DFT results

HfO₂ (space group No. 29), Mg dopant on a Hf site / HSE06 (remark: the host may rearrange around Mg_Hf(0)) / net spin moment (charge 0): 0 μB